Calculated properties

Cs7Li4TlTa4O16 (space group P1); r2SCANh, of the electrons alone, at long wavelengths; refractive index: 1.699; birefringence: 0.024
orthorhombic Pd2MgCa2 (013) (space group #71); DFT-r2SCAN; surface energy: 0.85 J/m2
rhombohedral Tl2O (space group #166), temperature: 300; Boltzmann equation in r2SCAN+rVV10; mean width of the phonons, as a share of their frequency, at 300 K by the Boltzmann equation in r2SCAN: 14.29 %
trigonal TiPt2O6 (space group #162); DFT-r2SCAN; shear modulus: 114 GPa; Young's modulus: 296 GPa
Ta3Nb3V2Ir8Ge8 (space group Pmm2); r2SCAN with the gap of HSE06, with independent particles; film's extinction coefficient k at 365 nm: 2.40; film's refractive index n at 365 nm: 4.32
monoclinic VTi2Ni4Cu7O14 (space group #12); r2SCAN+U (remark: the magnetic order is undecided); largest atomic moment: 1.66 μB; magnetisation: 0.30 T; size of the spin polarisation at Fermi level: 100 %; lead of parallel spins over the best other order: 3.2 meV per magnetic atom
CuCd2GaTe4 (space group I-4); r2SCAN+rVV10; bulk modulus: 49 GPa
Mg2Ni20GeB6 (space group Fm-3m); DFT-r2SCAN; formation energy: -0.28 eV/atom
monoclinic In4ScS7 (space group #12); r2SCAN+rVV10, from the Fermi surface; mean plasma frequency: 1.94 eV
monoclinic Ni19Li2Si6O32 (001) (space group #12); DFT-r2SCAN; surface energy: 1.84 J/m2
tetragonal AlGaAuAgTe4 (space group #82); DFT-HSE06; calculated least direct gap: 1.08 eV; density: 6.23 g/cm³; energy above competing phases: 13 meV/atom
α-Ti (space group P63/mmc); isotropic Eliashberg theory in r2SCAN; superconducting temperature by isotropic Eliashberg theory in r2SCAN, with any correction for spin-orbit coupling: 2.1 K
orthorhombic CdHg2K2S4 (001) (space group #60); r2SCAN+rVV10; surface energy: 0.42 J/m2
rhombohedral TiPbO3 (space group #160); DFT-HSE06; electronic permittivity: 6.04; lowest optical vibration at Γ: 56 cm⁻¹; highest vibration at Γ, with the longitudinal shift: 724 cm⁻¹; vs experiment: TiPbO3 (P4mm): electronic permittivity 6.25
monoclinic GaInTe2 (space group #8); Boltzmann equation in r2SCAN+rVV10; share of the lattice thermal conductivity that is tunnelling between modes at 300 K by the Boltzmann equation in r2SCAN: 1.38 %; ratio of the best direction's lattice thermal conductivity to the worst's at 300 K by the Boltzmann equation in r2SCAN: 6.83; lattice thermal conductivity in its worst direction at 300 K by the Boltzmann equation in r2SCAN: 0.89 W/(m K); mean width of the phonons, as a share of their frequency, at 300 K by the Boltzmann equation in r2SCAN: 1.01 %; mean lattice thermal conductivity at 300 K by the Boltzmann equation in r2SCAN: 3.21 W/(m K)
tetragonal Cu3GeSe4 (001) (space group #121); DFT-r2SCAN; surface energy: 0.51 J/m2
monoclinic HfSeS (space group #11), carriers: electrons; DFT-HSE06; least vertical distance from the electrons' band to the next, near its edge, in HSE06, up to 5 eV: 0.00 eV; limited density-of-states mass of the electrons in HSE06: 1.14 mₑ
trigonal PtPd2 (10-10) (space group #164); r2SCAN+rVV10; work function: 5.20 eV
ScSbO4 (space group I41md); DFT-r2SCAN; volume: 11.8 Å³/atom
cubic V2SiO4 (space group #227), temperature: 300; Boltzmann equation in the hybrid HSE06 (remark: without scattering by spins); mean lattice thermal conductivity in HSE06 at 300 K: 32.8 W/(m K); lattice thermal conductivity in its worst direction at 300 K by the Boltzmann equation in HSE06: 32.77 W/(m K); ratio of the best direction's lattice thermal conductivity to the worst's at 300 K by the Boltzmann equation in HSE06: 1.00
HfTaNb2C3N (space group P4/mmm); isotropic Eliashberg theory in r2SCAN; superconducting temperature by isotropic Eliashberg theory: 18.4 K
Zr2Nb3C4O (space group R-3m); r2SCAN with the coupling to phonons; Sommerfeld coefficient γ in r2SCAN: 16.17 mJ/(mol K²)
hexagonal BiPb2In (10-12) (space group #187); r2SCAN+rVV10; surface energy: 0.47 J/m2
Bi(IO3)(SO4) (space group P21/c); DFT-r2SCAN; electronic permittivity by r2SCAN: 4.40